Calculations on the gas-phase ligand-exchange TS for SiHI2CH3 + Al(CH3)3 → SiI2(CH3)2 + AlH(CH3)2 (S = 0 pathway) with ωB97X-D3(BJ) yield a d(Al–H) of the forming bond of 1.70 Å and a forming-bond Al-H Mayer BO of 0.41.